First-principles data

- MgRu2ZnGa2 (P-3m1): BEEF-vdW calculated band-gap energy 0.0 eV
- Ba1 Ca2 Sr1 Te6 Zn2 (No. 38): HISS calculated band-gap energy 2.4 eV
- HgZn4SSe4 (R3m): r²SCAN calculated band-gap energy 0.7 eV
- Al2 Ga1 In1 N4 (No. 111), +2.4% equibiaxial strain in (110): HSE06 calculated band-gap energy 2.7 eV
- Br2 Cl4 Cs2 Th1 (No. 12): DD-r²SCANH calculated band-gap energy 7.7 eV
- elemental fluorine (F) (No. 176), under 2 GPa pressure: evGW@r²SCAN calculated band-gap energy 13.6 eV
- Cu1 In4 Ni1 (No. 123), under 6 GPa pressure: HSE06 calculated band-gap energy 0.0 eV
- Cl5 Ga1 Na4 (No. 12): GGA-PBEsol calculated band-gap energy 3.6 eV
- Au2 Sb1 Sn1 (No. 166), (11-20) biaxial strain, ε$_∥$ = +1.5%, ε$_⊥$ = 0: r²SCAN+rVV10 calculated band-gap energy 0.0 eV
- N4 Sc2 W1 (No. 70): GGA-PBEsol calculated band-gap energy 0.6 eV
- Nb1 Ru6 Si4 W1 (No. 139): HISS calculated band-gap energy 0.0 eV
- Ag2 Pd3 Sn1 (No. 10): HSE06 calculated band-gap energy 0.0 eV